Calculated properties

At the HSE06 level, a gallium atom occupying a zirconium lattice site (Ga(Zr)) in orthorhombic perovskite lead zirconium oxide in Pbam, no. 55 (remark: this charge state isn't settled) shows a nearest-neighbour Ga–O distance, charge state +3 of 1.87 Å, a Ga dopant offset from the lattice site at q = +3 of 0.38 Å, a nearest-neighbour Ga–O distance, charge state -1 of 1.91 Å and a Ga dopant offset from the lattice site at q = -1 of 0.13 Å.